{"compound": "BaYAgO3", "space_group": "P2_1/m", "method": "HSE06", "computed direct gap E_g^dir [eV]": 3.76, "bandgap calculated with spin–orbit coupling (SOC) [eV]": 3.45}
{"compound": "BaMgIr", "space_group": "P4/nmm", "method": "r2SCAN", "CIELAB lightness L*": 77, "a*": -1, "yellowness (b*)": 2, "CIELAB chroma C*": 2}
{"compound": "Ni2RhPt", "space_group": "P4/mmm", "method": "r2SCAN", "DOS(E_F) [per eV per atom]": 1.09}
{"compound": "AgScSnSe3", "space_group": "Pnma", "method": "r2SCAN+rVV10", "effective mass of electrons [mₑ]": 1.10}
{"compound": "ScPd2Si2", "space_group": "Cmc21", "method": "r2SCAN", "imaginary dielectric function ε_2 (interband only) at 3 eV": 12, "imaginary dielectric function ε_2 (interband only) at 5 eV": 8.3}
{"compound": "Ba2FeScAsO3", "space_group": "P4/nmm", "method": "r2SCAN", "net spin moment [μB/atom]": 0.00}
{"compound": "RhAuGe2", "space_group": "R-3m", "method": "r2SCAN", "ρλ along the worst axis [×10⁻¹⁶ Ω m²]": 21.2}
{"compound": "PbCeWO6", "space_group": "P-31c", "method": "r2SCAN", "formation enthalpy [eV per atom]": -2.50}
{"compound": "ZrPdAuZn", "space_group": "F-43m", "method": "r2SCAN", "volume-normalised absorption cross-section of a small spherical particle in water over 400–700 nm [μm²/μm³]": 21, "volume-normalised absorption cross-section of a small spherical particle in water over 700–1350 nm [μm²/μm³]": 7.2}
{"compound": "MgRuTaO6", "space_group": "P4_2nm", "method": "r2SCAN", "in-plane (ab) electron effective mass [mₑ]": 2.9, "electron mass parallel to the c-axis [mₑ]": 4.8}
{"compound": "C6ON4", "space_group": "P21/c", "method": "r2SCAN+rVV10", "formation enthalpy [eV per atom]": 0.56}
{"compound": "LaCdSnH", "space_group": "P4/nmm", "method": "r2SCAN", "electronic density of states N(E_F) with SO coupling [per eV per atom]": 0.07}